Simulation summary

crystal	symmetry	system	functional	remark	ΔE_sub [eV]
intermetallic Mg9LaSc2	C2/m, no. 12	Zr atom occupying a Sc lattice site, 1-in-6 replacement	LDA	doubtful: it includes the strain energy of another functional's geometry	0.55